Simulation summary

Formula & Space group & System & Functional & Remark & Result & lab value \\
\hline
LaPtP & I41md & - & DFT-PBEsol & - & resistivity ρ at 300 K 85.6 μΩ-cm & - \\
Sr$_3$ZnO$_4$ & Cmmm, #65 & - & DFT-PBEsol & without LO-TO splitting & highest-frequency Γ mode without LO–TO splitting 486 1/cm & - \\
ScAlPAs & Cm, #8 & - & DFT-PBEsol & - & min. optical phonon freq. at Γ (imag. as negative) 43.05 1/cm; direction-averaged optical dielectric constant 9.456; orientationally averaged refractive index in the long-wavelength limit 3.075 & - \\
MgSn$_4$Se$_5$ & R$\bar{3}$m, #166 & - & DFT-HSE06 & - & formation enthalpy -0.56 eV atom⁻¹ & - \\
MoPAs & C2/m, #12 & - & PET-MAD-S 1.6 (machine-learned potential) & - & bulk elastic modulus 134 GPa & - \\
BaCa2LaNi & P4/mmm & - & CHGNet 0.3.0 (machine-learned potential) & - & highest Γ-point phonon frequency of the simulation cell 146.9 1/cm & - \\
Hf3VSi4 & Pmmm & - & DFT-r2SCAN & - & volume per atom 16.3 Å³/atom & - \\
TiTa$_2$NbC$_4$ & P4/mmm, #123 & - & DFT-HSE06 & - & calculated E$_g$ 0.00 eV & - \\
Zr$_4$Cu & I4/mmm, #139 & - & DFT-r2SCAN & - & formation enthalpy -0.06 eV atom⁻¹ & - \\
MoNb$_2$CN$_2$ & I4/mmm, #139 & - & DFT-HSE06 & - & volume per atom 10.5 Å³/atom & - \\
Ge$_4$SnSSe$_4$ & R3m, #160 & uniaxial strain ∥ [1$\bar{1}$00]: +2.25% & PET-MAD-S 1.6 (machine-learned potential) & - & volume per atom 24.2 Å³/atom & - \\
Cu3Au-type NbIr$_3$ & - & - & DFT (LDA) & - & DOS within ~0.2 eV of E$_F$ 0.397 states/eV per atom; mean carrier speed at the Fermi energy 6.231 10⁵ m/s & - \\
Pd & - & +3.6% axial strain along [110] at fixed cross-section & DFT-r2SCAN & - & resistivity ρ at 300 K 11.0 μΩ-cm & unstrained Pd (fcc, Fm-3m): resistivity = 10.8 μΩ cm (273 K) \\
HfAu$_5$ & P$\bar{6}$2m, #189 & - & PET-OMat-S (machine-learned potential) & - & volume per atom 18.2 Å³/atom & - \\
InGaSSe & P6$_3$mc, #186 & sheared by +1.5% between the [1$\bar{1}$00] and [0001] axes & HISS & - & calculated E$_g$ 2.01 eV & - \\
MgCu$_4$Tl & F$\bar{4}$3m, #216 & - & WC & - & min. optical phonon freq. at Γ (imag. as negative) 90.32 1/cm & - \\